Sr₃CaTe₄ in Cmmm was studied in HSE06, where its ε∞ equals 5.40, its index of refraction (n) equals 2.32, its Δn equals 0.001, its below-gap reflectance equals 0.159 and its clamped-ion polarisability equals 40.6 Å³ per formula unit.